DFT results

formula	space group	method	energy of mixing from W and Ta in the Im-3m structure [meV/atom]	Poisson's ratio (Hill average)	longitudinal speed of sound in a polycrystal [km/s]	transverse speed of sound in a polycrystal [km/s]	elastic Debye temperature [K]
Ta3W5	Im-3m	EAM (force field)	-2.522	0.305	4.754	2.516	328.8
intermetallic Ta₅W₃	Im3̄m	EAM (force field)	-0.891	0.323	4.454	2.276	295.0